TASK gives tetragonal SnFr2I4 (I4/mmm) a computed electronic band gap of 1.64 eV.